Computed values

RPBE run on WSi2 in I4/mmm, C11b structure, in compression along [110], other stresses relaxed (remark: past the first instability in r2SCAN) finished: true compressive stress at 16% compression = 88.3 GPa, true compressive stress at 17.2% compression = 88.7 GPa, true compressive stress at 17.6% compression = 88.6 GPa, true compressive stress at 18% compression = 88.3 GPa, true compressive stress at 18.5% compression = 86.7 GPa, true compressive stress at 19% compression = 84.4 GPa
RPBE run on RuAl in Pm-3m, in compression along [100], other stresses relaxed finished: true compressive stress at 0.8% compression = 1.70 GPa, true compressive stress at 2% compression = 4.41 GPa, true compressive stress at 4% compression = 9.45 GPa, true compressive stress at 6% compression = 15.5 GPa, true compressive stress at 8% compression = 22.8 GPa, true compressive stress at 10% compression = 31.5 GPa